r2SCAN predicts that a Ga atom (bonded to 4 O at 1.82 to 1.88 Å) (the lower in coupling of 2 such) in amorphous InGaZnO_x (In/Ga/Zn molar ratio 5/1/3) (defect-free, quenched sample 1) (remark: such values missed their lab check; a learned potential made the glass) has a quadrupole coupling C_Q of ⁷¹Ga of -13.2 MHz and a field-gradient asymmetry η of 0.45.
HSE06 ΔSCF on r2SCAN geometries predicts that an O atom (neighbours Zn at 1.95 Å (which has 4 O), In at 2.11 Å (5 O), In at 2.18 Å (5 O), Zn at 2.21 Å (5 O); 2.82 Å from the defect) at an O vacancy (charge +2; the missing O was bonded to 1 In and 3 Zn; nearest metals Zn at 2.4 Å, Zn at 2.4 Å, Zn at 2.4 Å, In at 2.6 Å and Zn at 3.1 Å) in amorphous In-Ga-Zn oxide (In:Ga:Zn = 1:1:4) (remark: not checked against measurements; a learned potential made the glass; includes a lasting rearrangement of the glass; without the cell's charged background, about 0.2 eV higher per unit of positive charge) has a core-level O 1s binding-energy shift (relative to its element's mean in the defect-free film) of 0.45 eV.
HSE06 on r2SCAN geometries gives an H atom (neighbours Zn at 1.73 Å (which has 3 O), In at 1.80 Å (4 O); nearest O at 2.49 and 2.54 Å) at interstitial H (charge -1; as H on metal; nearest metals Zn at 1.7 Å, In at 1.8 Å, In at 2.8 Å, Ga at 3.3 Å and Zn at 3.5 Å) in amorphous InGaZnO<sub>4</sub> generated with a cooling rate of 3 K/ps (remark: such values missed their lab check, which had only other elements; a learned potential made the glass; usually not the lowest form at this charge) a quadrupole coupling C_Q of ²H of 0.061 MHz and a field-gradient asymmetry η of 0.53.
B2GP-PLYP-D3(BJ)//ωB97X-D3(BJ) gives the gas-phase dissociative ionization e⁻ + YH(vinyl)2 → Y(vinyl)2⁺ + H + 2 e⁻ (remark: not checked against measurements) a thermochemical threshold energy at 0 K of 8.35 eV.
r2SCAN+rVV10 predicts that Ga,F-codoped t-ZrO<sub>2</sub> (P42/nmc) with 6.25% Ga on the cation sublattice and 3.12% F on the anion sublattice (stress-free, one quasi-random Zr30Ga2O62F2 cell) (remark: this method missed its lab check) has an energy relative to the polar Pca21 phase of 5.3 meV per formula unit.
LC-ωPBE-D3(BJ)/SMD//B3LYP-D4 gives the aqueous GeF<sub>3</sub>-OGe(OH)<sub>3</sub> + H<sub>2</sub>O<sub>2</sub> reaction (Ge–O cleaved, etchant O–O bond preserved, GeO<sub>2</sub> cluster model) (3 further explicit waters, etchant at 1 mol/L, associative path) (remark: this method missed its lab check; no saddle was found, so a constrained structure stands in for it; in ωB97M-V/SMD it lies below a neighboring minimum, so is no barrier from that side) a Gibbs energy of the first transition state relative to the separated reactants (Ge-O forms, 25 °C) of 29.0 kJ/mol.
transition-state theory on optB88-vdW//r2SCAN+rVV10 predicts that tetrakis(dimethylamido)titanium adsorbed on a full inhibitor layer of bis(dimethylamino)dimethylsilane (bound by SiMe2(NMe2)2 → SiC6H17N2* + ½ H2; 1.9 per nm²) on bare Ru(0001) (1.57 nm² cell) (remark: not checked against measurements; with estimated vibrations) has a log10 of the rate constant of molecular desorption in s⁻¹ (150 °C) of 10.2, a log10 of the rate constant of molecular desorption in s⁻¹ (250 °C) of 11.8 and a log10 of the rate constant of molecular desorption in s⁻¹ (350 °C) of 13.0.
r2SCAN+rVV10 predicts that the reaction [C2H3O2]* + Mo(NMe2)4 → NMe2* + [C2H3O2]Mo(NMe2)3 (Mo(NMe2)4 = tetrakis(dimethylamido)molybdenum) at a full inhibitor layer of acetic acid (bound by AcOH + OH* → C2H3O2* + H2O; 3.4 per nm²), less one molecule per cell, on non-crystalline SiO<sub>2</sub> with 4.1 surface OH groups per square nanometer (1.45 nm² cell) (remark: not checked against measurements; from a constrained structure, not a true saddle; one patch of a glass that a learned potential made; the slab has a lower form) has a transition-state energy (relative to the separated reactants) of -0.03 eV and an activation barrier (from the adsorbed state) of 0.71 eV.